First-principles data

formula, space group, system, theory, remark, result
beta-FeSi2, -, "sulfur-on-silicon substitution (SSi) (site 2 of 2), 1 in 16", MACE-MPA-0 (machine-learned potential), -, substitution energy E_sub 1.11 eV
Cs4AsI, R-3m, "neutral vacancy on the arsenic sublattice (VAs), 24-atom cell", SOGGA, -, theoretical largest spacing between adjacent energy levels near the Fermi level 0.202 eV; theoretical energy gap between occupied and unoccupied states 0.000 eV
AuAgLa3, Cmcm, -, MACE-MPA-0 (machine-learned potential), -, bulk elastic modulus 42 GPa
SnGe5S3Te3, P1, "iodine-on-tellurium substitution (ITe) (site 3 of 3), 1 in 12", GGA-PBEsol, -, unit-cell parameter a 4.028 angstrom; lattice parameter b 6.769 angstrom; unit-cell edge length c 11.18 angstrom; average bond length at the dopant site (6 nearest neighbors) 3.068 angstrom; relative change in volume per atom -0.393 %
Sc2In2GaN5, C2/m, -, GGA-PBEsol, without LO-TO splitting, maximum zone-center phonon frequency (no LO-TO splitting) 599 cm^-1
Ni8Sc3Mg, Cm, "copper-on-nickel substitution (CuNi) (site 1 of 4), 1 in 24", r²SCAN, -, substitution energy E_sub 0.27 eV
AuSrAs(11-20) surface, P63/mmc, 8.9 Å film, r²SCAN, -, surface energy σ 0.81 J m-2
NbMo2, P-3m1, "(10-10) surface, 7.8 Å film", GGA-PBEsol, -, surface energy σ 3.22 J m-2